Calculated properties

Formula	Case	Theory	Remark	Result
aqueous-phase oxidation of SiHF-Si at its Si-Si bond (edge site, H-passivated Si10 cluster, (100) model) by peracetic acid with HF	1 mol dm⁻³ preassociated etchant, 3 further water molecules treated explicitly, oxidation in more than one elementary step	LC-ωPBE-D3(BJ)/SMD//B3LYP-D4	this method missed its lab check	ΔG of the reactant complex vs. separated reactants (25 °C) 15.4 kJ/mol; Gibbs free energy of the intermediate (adduct) relative to the separated reactants at 25 °C 47.1 kJ/mol; relative Gibbs energy of TS2 at 25 °C (forming Si-O, breaking Si-Si and O-O, transferring H, separated reactants = 0) 89.4 kJ/mol; ΔG_PC relative to isolated reactants (T = 25 °C) -484.3 kJ/mol
the aqueous cleavage of the Si-O bond of Si(OH)3-OSi(OSiH3)3 (a cluster model of SiO2) by water	3 further explicit waters, in pure water, associative path	ωB97M-V/C-PCM//B3LYP-D4	this method missed its lab check	ΔG of the reactant complex vs. separated reactants (25 °C) 13.2 kJ/mol; Gibbs energy change from the separated reactants to the first intermediate (adduct) at 25 °C 49.5 kJ/mol; second-intermediate free energy referenced to the free reactants (adduct, 25 °C) 85.4 kJ/mol; ΔG(TS3, H transfer) vs. separated reactants at 25 °C 79.1 kJ/mol; ΔG(INT3, adduct) vs. separated reactants at 25 °C 73.8 kJ/mol; ΔG_PC relative to isolated reactants (T = 25 °C) 29.4 kJ/mol
Si(OSiH₃)(OH)₂–OSiH₃ + H₃O⁺(aq) (Si–O acid hydrolysis, SiO₂ cluster model)	2 additional explicit water molecules, 1 M etchant, associative mechanism	r2SCAN-D4/SMD//B3LYP-D4	this method missed its lab check; probably too high, as the hydronium must stay beside the bond	ΔG of the reactant complex vs. separated reactants (25 °C) 20.1 kJ/mol; ΔG‡(TS1) vs. separated reactants (Si–O formation + H transfer, 25 °C) 81.2 kJ/mol; Gibbs free energy of the intermediate (adduct) relative to the separated reactants at 25 °C 74.5 kJ/mol; ΔG_TS2 (Si-O breaking + H transfer, T = 25 °C, relative to the free reactants) 85.3 kJ/mol; ΔG_PC relative to isolated reactants (T = 25 °C) 42.1 kJ/mol
Si-H bond scission in Si(SiH₃)₂(OH)-H by HF₂⁻ and NH₄⁺ in aqueous solution (model of silicon)	3 extra explicit H2O, [preassociated etchant] = 1 M, associative mechanism	LC-ωPBE-D3(BJ)/SMD//B3LYP-D4	this method missed its lab check	ΔG of the reactant complex vs. separated reactants (25 °C) 26.1 kJ/mol; G(TS1) − ΣG(isolated reactants) at 25 °C (Si–F bond formation and 2 H transfers) 60.9 kJ/mol; Gibbs free energy of the intermediate (adduct) relative to the separated reactants at 25 °C 38.0 kJ/mol; free energy of the second transition state (Si–H bond breaking and hydrogen transfer) with respect to the isolated reactants at 25 °C 74.7 kJ/mol; ΔG_PC relative to isolated reactants (T = 25 °C) -55.5 kJ/mol
the aqueous cleavage of the Si-O bond of Si(OH)3-OSi(OH)3 (a cluster model of SiO2) by acid hydrolysis with H3O⁺	6 further explicit waters, etchant at 1 mol/L, associative path	LC-ωPBE-D3(BJ)/SMD//B3LYP-D4	this method missed its lab check; probably too high, as the hydronium must stay beside the bond	ΔG of the reactant complex vs. separated reactants (25 °C) 11.6 kJ/mol; Gibbs free energy of the intermediate (adduct) relative to the separated reactants at 25 °C 58.8 kJ/mol; Gibbs free energy ΔG at 25 °C of the second transition state, involving cleavage of the Si–O bond and 2 hydrogen transfers, referenced to infinitely separated reactants 77.9 kJ/mol; ΔG_PC relative to isolated reactants (T = 25 °C) 32.7 kJ/mol
the aqueous oxidation of the In-As bond of In(OH)2(H2O)-AsH2 (a cluster model of InAs) by H2O2 with H3O⁺	3 further explicit waters, etchant at 1 mol/L, its parts already together, multistep oxidation	PBE0-D3(BJ)/SMD//B3LYP-D4	this method missed its lab check; includes the metal's uptake of water; the metal may hold too few waters	ΔG of the reactant complex vs. separated reactants (25 °C) -56.2 kJ/mol; G(TS1) − G(separated reactants) for As–O formation and O–O scission at 25 °C 30.5 kJ/mol; Gibbs free energy change ΔG on going from the separated reactants to the second TS (In–O bond formation) at 25 °C -307.6 kJ/mol; Gibbs energy of the second intermediate relative to the separated reactants (with the bond whole and a new group other than water on the metal after the oxidant has split, 25 °C) -320.7 kJ/mol
the aqueous cleavage of the Si-O bond of SiF3-OSiH3 (a cluster model of SiO2) by acid hydrolysis with H3O⁺	1 further explicit water, etchant at 1 mol/L, associative path	ωB97M-V/SMD//B3LYP-D4	this method missed its lab check; with so few waters the separated reactants lie too high, so the etchant seems too reactive	ΔG of the reactant complex vs. separated reactants (25 °C) 32.8 kJ/mol; ΔG_TS1 relative to the sum of the isolated reactants (Si–O bond making, T = 25 °C) 80.0 kJ/mol; Gibbs energy change from the separated reactants to the first intermediate (adduct) at 25 °C 73.0 kJ/mol; G_rel of the 2nd TS (2 H transfers, T = 25 °C, zero at isolated reactants) 105.8 kJ/mol; ΔG_PC relative to isolated reactants (T = 25 °C) 59.9 kJ/mol
the aqueous oxidation of the Si-Si bond of SiF3-SiH2BH3⁻ (a cluster model of boron-doped silicon) by peracetic acid	3 further explicit waters, etchant at 1 mol/L, multistep oxidation	LC-ωPBE-D3(BJ)/SMD//B3LYP-D4	this method missed its lab check	ΔG of the reactant complex vs. separated reactants (25 °C) 24.7 kJ/mol; Gibbs free energy of the intermediate (adduct) relative to the separated reactants at 25 °C 54.3 kJ/mol; relative Gibbs energy of TS2 at 25 °C (forming Si-O, breaking Si-Si and O-O, transferring H, separated reactants = 0) 84.0 kJ/mol; ΔG_PC relative to isolated reactants (T = 25 °C) -493.3 kJ/mol
aqueous cleavage of the Si-N bond of SiCl(OH)2-NHSiH3 (a cluster model of nitride with leftover Cl) by HO2⁻ (keeping its O-O bond)	3 additional explicit water molecules, 1 M etchant, associative mechanism	ωB97M-V/SMD//B3LYP-D4	this method missed its lab check	ΔG of the reactant complex vs. separated reactants (25 °C) -26.3 kJ/mol; ΔG_TS1 relative to the sum of the isolated reactants (Si–O bond making, T = 25 °C) 17.0 kJ/mol; Gibbs energy change from the separated reactants to the first intermediate (adduct) at 25 °C -36.4 kJ/mol; TS2 free energy referenced to the free reactants (H-transfer step, T = 25 °C) 28.1 kJ/mol; second-intermediate free energy referenced to the free reactants (adduct, 25 °C) -0.1 kJ/mol; ΔG(TS3, H transfer) vs. separated reactants at 25 °C 21.4 kJ/mol
HF-mediated Si–N bond cleavage in the SiF₃-N(SiH₃)₂ cluster model of SiN_x in water	no further explicit waters, etchant at 1 mol/L, associative path	DLPNO-CCSD(T)/CBS//B3LYP-D4 plus ωB97M-V/SMD solvation	this method missed its lab check	ΔG of the reactant complex vs. separated reactants (25 °C) 24.2 kJ/mol; ΔG‡(TS1) vs. separated reactants (Si–F formation + H transfer, 25 °C) 107.8 kJ/mol; Gibbs free energy of the intermediate (adduct) relative to the separated reactants at 25 °C -16.8 kJ/mol; free energy of the second transition state (Si–N bond breaking) relative to the isolated reactants at 25 °C -12.9 kJ/mol; ΔG_PC relative to isolated reactants (T = 25 °C) -18.3 kJ/mol
Sn–N bond cleavage in SnF₃-NHSn(OH)₃ (a cluster model of an oxidized tin nitride surface) by HF₂⁻ in aqueous solution	with 3 extra explicit water molecules and 1 M etchant, route where the new group first attaches to the metal	PBE0-D3(BJ)/SMD//B3LYP-D4	this method missed its lab check; includes the metal's uptake of water; the metal may hold too few waters; forms with a further bridge, which can be much lower, were left out	ΔG of the reactant complex vs. separated reactants (25 °C) -149.6 kJ/mol; ΔG‡(TS1) vs. separated reactants (Sn–F formation + H transfer, 25 °C) -115.2 kJ/mol; Gibbs free energy of the first intermediate (bond intact, new non-water ligand on the metal) relative to the separated reactants at 25 °C -189.8 kJ/mol; Gibbs energy of the second transition state relative to the separated reactants (Sn-F forms, Sn-O breaks and H transfer, 25 °C) -114.0 kJ/mol; second-intermediate free energy referenced to the free reactants (bond not yet broken, entering group other than water bonded to the metal, 25 °C) -208.2 kJ/mol; Gibbs energy of the third transition state relative to the separated reactants (Sn-O forms, Sn-N breaks and H transfer, 25 °C) -90.3 kJ/mol
Ge–O bond cleavage of the Ge(GeH₃)₂(OH)–OGeH₃ cluster (native GeOx model) by H₃PO₄ in water	3 additional explicit water molecules, 1 M etchant, associative mechanism	PBE0-D3(BJ)/SMD//B3LYP-D4	this method missed its lab check	ΔG of the reactant complex vs. separated reactants (25 °C) -3.2 kJ/mol; ΔG‡(TS1) vs. separated reactants (Ge–O formation + H transfer, 25 °C) 36.5 kJ/mol; Gibbs energy change from the separated reactants to the first intermediate (adduct) at 25 °C 19.0 kJ/mol; TS2 free energy referenced to the free reactants (H-transfer step, T = 25 °C) 33.7 kJ/mol; second-intermediate free energy referenced to the free reactants (adduct, 25 °C) 33.3 kJ/mol; Gibbs free energy at 25 °C of the 3rd activated complex (Ge-O bond scission plus 2 hydrogen transfers) minus that of the isolated reactants 24.3 kJ/mol
aqueous-phase reaction in which HO₂⁻ oxidizes the Ge-Ge bond of the germanium model cluster GeH₂(GeH₃)-GeH₃	etchant 1 mol/L, concerted oxidation, no added explicit water molecules	ωB97M-V/C-PCM//B3LYP-D4	this method missed its lab check; with so few waters the separated reactants lie too high, so the etchant seems too reactive	ΔG of the reactant complex vs. separated reactants (25 °C) 29.0 kJ/mol; ΔG_TS relative to separated reactants, 2 Ge-O bond formations, Ge-Ge scission and O-O scission, 25 °C 55.2 kJ/mol; ΔG_PC relative to isolated reactants (T = 25 °C) -336.7 kJ/mol
Si-O bond cleavage in Si(OH)₃-OH by HF₂⁻ in aqueous solution	6 additional explicit water molecules, 1 M etchant, associative mechanism	ωB97M-V/C-PCM//B3LYP-D4	this method missed its lab check	ΔG of the reactant complex vs. separated reactants (25 °C) 16.1 kJ/mol; ΔG_TS1 relative to the sum of the isolated reactants (Si–F bond making, T = 25 °C) 54.1 kJ/mol; Gibbs energy change from the separated reactants to the first intermediate (adduct) at 25 °C 43.2 kJ/mol; second-intermediate free energy referenced to the free reactants (adduct, 25 °C) 25.0 kJ/mol; relative Gibbs energy of TS3 (Si-O scission, 25 °C, separated reactants = 0) 25.5 kJ/mol; ΔG_PC relative to isolated reactants (T = 25 °C) -5.7 kJ/mol
the aqueous cleavage of the Si-Si bond of SiH(SiH3)2-SiH3 (a cluster model of silicon) by water	no further explicit waters, etchant at 1 mol/L, direct path with no adduct	r2SCAN-D4/SMD//B3LYP-D4	this method missed its lab check	ΔG of the reactant complex vs. separated reactants (25 °C) 9.4 kJ/mol; free-energy level of the transition state relative to the separated reactants, Si-O bond making with Si-Si scission and H transfer, 25 °C 179.9 kJ/mol; ΔG_PC relative to isolated reactants (T = 25 °C) -25.6 kJ/mol
Si–Si bond-breaking reaction of OH⁻ with SiH₃-SiH₃, a cluster model for silicon, in water	1 extra explicit H2O, 1 M etchant, associative mechanism	PBE0-D3(BJ)/SMD//B3LYP-D4	this method missed its lab check; with so few waters the separated reactants lie too high, so the etchant seems too reactive	ΔG of the reactant complex vs. separated reactants (25 °C) 27.2 kJ/mol; ΔG_TS1 relative to the sum of the isolated reactants (Si–O bond making, T = 25 °C) 37.8 kJ/mol; Gibbs energy change from the separated reactants to the first intermediate (adduct) at 25 °C 11.3 kJ/mol; Gibbs free energy ΔG at 25 °C of the second transition state, in which the Si–Si bond breaks, referenced to infinitely separated reactants 21.9 kJ/mol; Gibbs free energy of the second intermediate (bond cleaved, new group on the central atom) relative to the separated reactants at 25 °C -1.4 kJ/mol; ΔG(TS3, H transfer) vs. separated reactants at 25 °C -1.6 kJ/mol
aqueous GaCl₂(H₂O)-OGa(OH)₂(H₂O) + OH⁻ reaction (Ga–O cleavage, Ga₂O₃ cluster model)	microsolvated by 3 additional H2O, c(etchant) = 1 mol/L, bond hydrolysis	ωB97M-V/SMD//B3LYP-D4	this method missed its lab check; includes the metal's uptake of water; the metal may hold too few waters; forms with a further bridge, which can be much lower, were left out	ΔG of the reactant complex vs. separated reactants (25 °C) -65.3 kJ/mol; ΔG‡ (Ga–O cleavage, 25 °C, vs. separated reactants) -37.4 kJ/mol; ΔG_PC relative to isolated reactants (T = 25 °C) -53.8 kJ/mol
aqueous Ge(OGeH₃)₂(OH)-OGeH₃ + HCl reaction (Ge–O cleavage, GeO₂ cluster model)	3 extra explicit H2O, [preassociated etchant] = 1 M, associative mechanism	PBE0-D3(BJ)/SMD//B3LYP-D4	this method missed its lab check	ΔG of the reactant complex vs. separated reactants (25 °C) 2.4 kJ/mol; ΔG‡(TS1) vs. separated reactants (Ge–Cl formation + H transfer, 25 °C) 23.7 kJ/mol; Gibbs energy change from the separated reactants to the first intermediate (adduct) at 25 °C 19.9 kJ/mol; second-intermediate free energy referenced to the free reactants (adduct, 25 °C) 20.3 kJ/mol; free energy of the second transition state (Ge–O bond breaking) relative to the isolated reactants at 25 °C 30.1 kJ/mol; ΔG_PC relative to isolated reactants (T = 25 °C) 12.3 kJ/mol
Ge–O bond cleavage in Ge(OH)₃-OSiH₃ (a cluster model of SiGe oxide) by aqueous OH⁻	no further explicit waters, etchant at 1 mol/L, associative path	ωB97M-V/C-PCM//B3LYP-D4	this method missed its lab check; with so few waters the separated reactants lie too high, so the etchant seems too reactive	ΔG of the reactant complex vs. separated reactants (25 °C) -75.1 kJ/mol; ΔG‡(TS1) vs. separated reactants (Ge–O formation + H transfer, 25 °C) -42.3 kJ/mol; Gibbs free energy of the intermediate (adduct) relative to the separated reactants at 25 °C -107.6 kJ/mol; free energy of the second transition state (Ge–O bond breaking) relative to the isolated reactants at 25 °C -72.5 kJ/mol; ΔG_PC relative to isolated reactants (T = 25 °C) -78.8 kJ/mol
the aqueous oxidation of the Si-Si bond of SiHF-Si on an edge of a ten-atom cage cut from silicon and capped with H, as on a (100) face (a cluster model of silicon) by H2O2 with HF	3 further explicit waters, etchant at 1 mol/L, its parts already together, multistep oxidation	r2SCAN-D4/SMD//B3LYP-D4	this method missed its lab check	ΔG of the reactant complex vs. separated reactants (25 °C) 24.1 kJ/mol; ΔG‡(TS1) vs. separated reactants (Si–O formation + H transfer, 25 °C) 45.2 kJ/mol; Gibbs free energy of the intermediate (adduct) relative to the separated reactants at 25 °C 38.9 kJ/mol; relative Gibbs energy of TS2 at 25 °C (forming Si-O, breaking Si-Si and O-O, transferring H, separated reactants = 0) 34.9 kJ/mol; ΔG_PC relative to isolated reactants (T = 25 °C) -467.0 kJ/mol
aqueous-phase oxidation of Zn(OH)(H₂O)₂-TeH (a model cluster for ZnTe) with H₂O₂ at the Zn-Te bond	1 M etchant, +3 explicit H2O, multi-step oxidation	LC-ωPBE-D3(BJ)/SMD//B3LYP-D4	this method missed its lab check; includes the metal's uptake of water; the metal may hold too few waters	ΔG of the reactant complex vs. separated reactants (25 °C) -2.1 kJ/mol; ΔG‡(TS1) vs. separated reactants (Zn–O formation + H transfer, 25 °C) 33.8 kJ/mol; relative free energy of the pre-cleavage intermediate carrying a new non-aqua ligand on the metal (25 °C, sum of isolated reactants set to zero) 2.0 kJ/mol; Gibbs energy at 25 °C of the 2nd TS (forming bond Te–O, breaking bonds Zn–Te and O–O, one hydrogen transfer) minus that of the separated reactants 118.8 kJ/mol; ΔG_PC relative to isolated reactants (T = 25 °C) -195.2 kJ/mol
aqueous etch step in which H2O cleaves the Si-Si bond of Si(OH)₃-Si(SiH₃)₂GeH₃ (cluster model of SiGe)	associative mechanism, in pure water, 3 extra water molecules treated explicitly	ωB97M-V/C-PCM//B3LYP-D4	this method missed its lab check	ΔG of the reactant complex vs. separated reactants (25 °C) 14.0 kJ/mol; ΔG_TS1 relative to the sum of the isolated reactants (Si–O bond making, T = 25 °C) 57.2 kJ/mol; Gibbs energy change from the separated reactants to the first intermediate (adduct) at 25 °C 62.3 kJ/mol; Gibbs free energy ΔG at 25 °C of the second transition state, in which the Si–Si bond breaks, referenced to infinitely separated reactants 76.6 kJ/mol; Gibbs free energy of the second intermediate (bond cleaved, new group on the central atom) relative to the separated reactants at 25 °C 72.1 kJ/mol; ΔG(TS3, H transfer) vs. separated reactants at 25 °C 94.1 kJ/mol
the aqueous cleavage of the Si-O bond of Si(C(CH3)3)(OH)2-OSiH3 (a cluster model of a low-k film or a silane's monolayer) by water (helped by H3PO4)	3 further explicit waters, etchant at 1 mol/L, associative path	LC-ωPBE-D3(BJ)/SMD//B3LYP-D4	this method missed its lab check	ΔG of the reactant complex vs. separated reactants (25 °C) 8.6 kJ/mol; Gibbs free energy of the intermediate (adduct) relative to the separated reactants at 25 °C 116.4 kJ/mol; ΔG_PC relative to isolated reactants (T = 25 °C) 35.4 kJ/mol
aqueous cleavage of the Si-Si bond of SiH(OH)-SiH2 in the ring SiH(OH)(SiH2)5 (a cluster model of amorphous silicon) by F⁻	3 additional explicit water molecules, 1 M etchant, associative mechanism	LC-ωPBE-D3(BJ)/SMD//B3LYP-D4	this method missed its lab check	ΔG of the reactant complex vs. separated reactants (25 °C) 20.6 kJ/mol; ΔG_TS1 relative to the sum of the isolated reactants (Si–F bond making, T = 25 °C) 48.6 kJ/mol; Gibbs energy change from the separated reactants to the first intermediate (adduct) at 25 °C 40.4 kJ/mol; Gibbs free energy of the second intermediate (bond cleaved, new group on the central atom) relative to the separated reactants at 25 °C 62.3 kJ/mol; ΔG(TS3, H transfer) vs. separated reactants at 25 °C 61.7 kJ/mol; ΔG_PC relative to isolated reactants (T = 25 °C) -35.1 kJ/mol